At the PET-OMAD-S (machine-learned potential) level, InAgKCl₆ (C2) (remark: without LO-TO splitting) shows a highest-frequency Γ mode without LO–TO splitting of 283 cm^-1. At the r²SCAN+SOC level, a K dopant on a Sr site (KSr) (site 2 of 2) in CuSr₂Ba (R3m) (substituted fraction x = 1/14) shows a substitution energy of 0.80 eV. According to PBEsol, Al₂Ga₆P₄SbAs₃ (Cm) has an electron effective mass of 0.09 m_0. At the PBEsol level, a neutral vacant Se site (VSe) in FeNa₂Se₂ (Ibam) (30-site supercell) (remark: not the ground state) shows a M_tot per cell of 22 Bohr magnetons and a max. atomic spin moment m_s of 3.165 Bohr magnetons. According to PBEsol, Co₅Cr (P1) (remark: doubtful) has a V/N of 10.3 A^3/atom. According to HSE06, a Se dopant on a Si site (SeSi) in tetragonal SiS₂ (substituted fraction x = 1/8) has a substitution energy of 4.60 eV. At the r2SCAN level, ScInMnMoO6 (R3) shows a V/N of 11.9 A^3/atom. At the HSE06 level, a Lu dopant on an Y site (LuY) in AlY₃O (Pm3̄m) (substituted fraction x = 1/24) shows a density of states within about 0.4 eV of the Fermi energy of 0.509 states/eV per atom. According to HSE06, a vanadium dopant on a Mo site (site 1 of 2) in MoSrN₃ (P1) (substituted fraction x = 1/6) has a lattice parameter along the a axis of 3.658 Å, a b lattice parameter of 6.279 Å, a length of lattice vector c of 6.589 Å, an average of the 5 shortest interatomic distances from the doping site of 1.899 Å and a volumetric strain based on volume per atom of -0.457 %. At the SOGGA11-X level, FeSeO₃F (P2₁/c) (remark: not the ground state) shows a calculated maximum bandgap in the neighbourhood of the Fermi energy of 5.734 eV, a calculated energy gap between occupied and unoccupied states of 5.734 eV and a max. atomic spin moment m_s of 4.347 Bohr magnetons. At the HISS level, the (11-20) surface of BaReF6 (R-3m) (11.2 Å film) shows a valence band maximum below the vacuum level of 7.81 eV. At the SevenNet-0 (machine-learned potential) level, AgGe₂P₃ (Cc) shows a V/N of 21.9 A^3/atom. According to r2SCAN, Sb substituting for V in TiVO4 (Pca21) (1 in 8) has a M_tot per cell of 8 Bohr magnetons and a max. atomic spin moment m_s of 1.359 Bohr magnetons. According to PBEsol, a W dopant on a Sn site (WSn) in L12 SnPd₃ (Pm3̄m) (substituted fraction x = 1/8) has a substitution energy of 2.04 eV. At the PBEsol level, ordered MoAs₀.₅P₀.₅ (P6̄m2) shows a density of states within about 0.4 eV of the Fermi energy of 0.436 states/eV per atom. At the PBEsol level, a neutral vacant Se site (VSe) in Y₄SiSeS₂ (P2/m) (32-atom supercell, referenced to the pure elements) shows an energy of formation of 4.10 eV.